Calculated properties

Q: What does HSE give for C18H14O3 (space group P-1, #2)?
A: The calculated band gap is 1.84 eV.

Q: What does HSE give for Tl3ScPu2S6 (space group C2/m, #12)?
A: The calculated band gap is 2.23 eV.

Task: estimate the HSE result for CsRbAuSb (space group P21/m, #11).
Answer: calculated band gap 1.50 eV

Task: estimate the HSE result for MgNiSi (space group I4/mmm, #139).
Answer: calculated band gap 0.00 eV

Q: What does HSE give for C12H12NaO12Y (space group C2221, #20)?
A: The calculated band gap is 3.77 eV.

Task: estimate the HSE result for CuInTiSe3 (space group P21/m, #11).
Answer: calculated band gap 0.27 eV

Q: What does HSE give for AgBi2NbO6 (space group P21/c, #14)?
A: The calculated band gap is 3.08 eV.

Task: estimate the HSE result for TlFeBr3 (space group Pnma).
Answer: calculated band gap 3.31 eV

Q: What does HSE give for NaTl3Pa2S6 (space group C2/m, #12)?
A: The calculated band gap is 1.65 eV.

Task: estimate the r²SCAN result for Ni2Pd4Cu3 (space group C2/m, #12).
Answer: calculated band gap 0.00 eV

Q: What does GW (G0W0@r²SCAN) give for RbLiS (space group P4/nmm, #129)?
A: The calculated band gap is 4.83 eV.

Q: What does HSE give for Li2Sr6Cr2ON8 (space group P-1)?
A: The calculated band gap is 2.76 eV.

Task: estimate the r²SCAN+rVV10 result for RbGeBrF2 (space group P21/m, #11).
Answer: calculated band gap 4.08 eV

Q: What does r²SCAN give for SrCaAu2In4 (space group Amm2, #38)?
A: The calculated band gap is 0.00 eV.

Q: What does HSE give for Rb2TiI4Br2 (space group C2/m, #12)?
A: The calculated band gap is 1.90 eV.

Q: What does HSE give for EuCoO3 perovskite?
A: The calculated band gap is 2.79 eV.

Task: estimate the r²SCAN result for Na2Ba4Mo2O11 (space group Amm2, #38).
Answer: calculated band gap 3.00 eV

Task: estimate the r²SCAN result for CaY2F8 (space group Fmm2).
Answer: calculated band gap 8.11 eV

Q: What does HSE give for Ce2PuN2Te2 (space group C2/m, #12)?
A: The calculated band gap is 1.15 eV.

Task: estimate the r²SCAN result for ThMn12 (space group I-4m2, #119).
Answer: calculated band gap 0.00 eV

Q: What does HSE give for Cs3BaMn2Br9 (space group P-3m1, #164)?
A: The calculated band gap is 4.87 eV.

Q: What does GW (G0W0@r²SCAN) give for TlCl (space group Cmcm)?
A: The calculated band gap is 3.99 eV.
In experiments on TlCl (Pm-3m), the band gap is 3.22 eV (indirect).

Task: estimate the r²SCAN result for Sr3Ca2Ga2 (space group C2/m, #12).
Answer: calculated band gap 0.00 eV

Q: What does HSE give for KFeH4P4O14 (space group P-1, #2)?
A: The calculated band gap is 4.39 eV.

Task: estimate the r²SCAN result for Na2UTiSe4 (space group P2/m, #10).
Answer: calculated band gap 0.22 eV

Task: estimate the r²SCAN+U result for Pb2Cu3B4O11 (space group P2/c, #13).
Answer: calculated band gap 2.14 eV

Q: What does HSE give for C4H14N2O10Te2V2 (space group P-1, #2)?
A: The calculated band gap is 4.18 eV.

Q: What does HSE give for P4N4Cl8 (space group P42/n, #86)?
A: The calculated band gap is 5.43 eV.

Q: What does HSE give for GdZn3As3 (space group P63/mmc, #194)?
A: The calculated band gap is 0.64 eV.

Task: estimate the HSE result for C20H34N4O8 (space group P-1, #2).
Answer: calculated band gap 4.87 eV

Q: What does HSE give for FrYTe2 (space group R-3m, #166)?
A: The calculated band gap is 1.94 eV.

Q: What does HSE give for Cd2Br3F (space group C2/m, #12)?
A: The calculated band gap is 4.05 eV.